DFT results

Compound; Symmetry; Theory; Difference between the direct and fundamental band gaps (HSE06+SOC) [eV]; Decrease in the HSE06 bandgap on including SOC [eV]
orthorhombic As2InK2Li; Cmce, no. 64; HSE06 with spin-orbit coupling; 0.02; 0.08